Q: What does r²SCAN+rVV10 give for BuPO3H2 adsorbed on bare Cu2O(111) (adsorbed without dissociation, 0.81/nm²) (remark: not checked against measurements)?
A: The adsorption energy, defined as E(adsorbate/surface) − E(surface) − E(free adsorbate) is -2.49 eV.

Task: estimate the PBEsol ΔSCF on r²SCAN+rVV10 geometries result for a Cl atom (bonded to 3 Ru of the surface) of reacted TiCl4 (split into Cl3Ti (on O and Ru) and Cl (on Ru)) on Ru(0001) surface with a 1/4 ML p(2×2) oxygen adlayer in hcp hollow sites (adsorption density 0.99 nm⁻²) (remark: its lab check passed, but had no case like this; other products may be lower).
Answer: BE(Cl 2p3/2) relative to the Fermi edge with single-line experimental calibration 198.89 eV

Q: What does HSE06 on r²SCAN geometries give for an H atom (of a hydroxyl; nearest O at 0.979 and 1.87 Å; its O has In at 2.12 Å (which has 5 O), In at 2.31 Å (6 O)) at interstitial H (charge +1; as a hydroxyl; nearest metals In at 2.5 Å, Ga at 2.6 Å, In at 2.7 Å, In at 2.7 Å and In at 2.8 Å) in amorphous In-Ga-Zn oxide (In:Ga:Zn = 3:1:1) (remark: such values missed their lab check, which had only other elements; a learned potential made the glass)?
A: The C_Q(²H) is 0.251 MHz and the quadrupole asymmetry parameter η is 0.03.

Q: What does RPBE//rev-vdW-DF2 give for the step in which adsorbed CH3NCHO and adsorbed O react to give adsorbed CH3NCO and adsorbed OH on Cu(111)?
A: The reaction barrier referenced to the separately adsorbed reactants is 1.83 eV.